Simulation summary

With r2SCAN, we obtain for Y3Ag2Zn7 in R-3m a wavelength (dip in reflectance) of 440 nm and a reflectance (dip in reflectance) of 33 %.

With r2SCAN+rVV10, we obtain for Sr3Ag2Sb4 in C2/m a wavelength (dip in reflectance) of 530 nm and a reflectance (dip in reflectance) of 36 %.

Calculations on Ag5AuZn6 in Cmmm with r2SCAN yield a wavelength (dip in reflectance) of 480 nm and a reflectance (dip in reflectance) of 56 %.

With r2SCAN, we obtain for Ca2Pt3InSi4 in P-4m2 a wavelength (dip in reflectance) of 470 nm and a reflectance (dip in reflectance) of 35 %.

With r2SCAN, we obtain for IrAuZn2 in P4/mmm a wavelength (dip in reflectance) of 740 nm and a reflectance (dip in reflectance) of 60 %.

With r2SCAN, we obtain for V6IrGa in Amm2 a wavelength (dip in reflectance) of 480 nm and a reflectance (dip in reflectance) of 54 %.

Calculations on MgHf2Nb in P4/mmm with r2SCAN yield a wavelength (dip in reflectance) of 430 nm and a reflectance (dip in reflectance) of 46 %.

Calculations on CaSc3Pd8 in R3m with r2SCAN yield a wavelength (dip in reflectance) of 480 nm and a reflectance (dip in reflectance) of 56 %.

With r2SCAN, we obtain for TiV4W3 in P4/mmm a wavelength (dip in reflectance) of 400 nm and a reflectance (dip in reflectance) of 52 %.

Calculations on Ca2PdAg in Fm-3m with r2SCAN yield a wavelength (dip in reflectance) of 460 nm and a reflectance (dip in reflectance) of 44 %.

With r2SCAN, we obtain for CaLaAgSi3 in Fmmm a wavelength (dip in reflectance) of 670 nm and a reflectance (dip in reflectance) of 40 %.

With r2SCAN, we obtain for BaCu4Ge2 in Cmmm a wavelength (dip in reflectance) of 680 nm and a reflectance (dip in reflectance) of 48 %.

With r2SCAN, we obtain for AgAu5Sb6 in C2/m a wavelength (dip in reflectance) of 510 nm and a reflectance (dip in reflectance) of 72 %.

With r2SCAN, we obtain for Ti2Pd5Cu in I4/mmm a wavelength (dip in reflectance) of 410 nm and a reflectance (dip in reflectance) of 58 %.

With r2SCAN, we obtain for V5Ir in Cmmm a wavelength (dip in reflectance) of 490 nm and a reflectance (dip in reflectance) of 54 %.

Calculations on Zr3Ni20B6 in Fm-3m with r2SCAN yield a wavelength (dip in reflectance) of 400 nm and a reflectance (dip in reflectance) of 48 %.

With r2SCAN, we obtain for VMo2Cr in F-43m a wavelength (dip in reflectance) of 520 nm and a reflectance (dip in reflectance) of 58 %.

Calculations on LaNb2Os2 in I4/mmm with r2SCAN yield a wavelength (dip in reflectance) of 450 nm and a reflectance (dip in reflectance) of 44 %.

Calculations on Li2TiIr2ZnGa2 in P-4m2 with r2SCAN yield a wavelength (dip in reflectance) of 690 nm and a reflectance (dip in reflectance) of 42 %.

Calculations on Ti3SnB in P6_3/mmc with r2SCAN yield a wavelength (dip in reflectance) of 540 nm and a reflectance (dip in reflectance) of 39 %.

With r2SCAN, we obtain for Ca2CuAu3Ge4 in P-4m2 a wavelength (dip in reflectance) of 510 nm and a reflectance (dip in reflectance) of 36 %.

With r2SCAN, we obtain for SrNiZnGa in R3m a wavelength (dip in reflectance) of 520 nm and a reflectance (dip in reflectance) of 47 %.

With r2SCAN, we obtain for Cu8TeS5 in F-43m a wavelength (dip in reflectance) of 640 nm and a reflectance (dip in reflectance) of 7 %.

With r2SCAN, we obtain for Sc3RuRh2Al3 in P-62m a wavelength (dip in reflectance) of 640 nm and a reflectance (dip in reflectance) of 41 %.

Calculations on Ba2GaSbAs in P2_1/m with r2SCAN+rVV10 yield a wavelength (dip in reflectance) of 610 nm and a reflectance (dip in reflectance) of 29 %.

Calculations on Y2Ru5ZnB2 in P4/mbm with r2SCAN yield a wavelength (dip in reflectance) of 440 nm and a reflectance (dip in reflectance) of 41 %.

With r2SCAN, we obtain for Ta4Cu3 in P6/mmm a wavelength (dip in reflectance) of 560 nm and a reflectance (dip in reflectance) of 53 %.

Calculations on YSnOSe2 in P4/nmm with r2SCAN+rVV10 yield a wavelength (dip in reflectance) of 620 nm and a reflectance (dip in reflectance) of 15 %.

With r2SCAN, we obtain for Mg5CuIn4 in P4/mmm a wavelength (dip in reflectance) of 480 nm and a reflectance (dip in reflectance) of 77 %.

With r2SCAN, we obtain for YScRhIr in F-43m a wavelength (dip in reflectance) of 430 nm and a reflectance (dip in reflectance) of 29 %.

With r2SCAN, we obtain for La4IrPd2 in C2/m a wavelength (dip in reflectance) of 470 nm and a reflectance (dip in reflectance) of 41 %.

With r2SCAN, we obtain for La5IrAg2 in Pbam a wavelength (dip in reflectance) of 440 nm and a reflectance (dip in reflectance) of 37 %.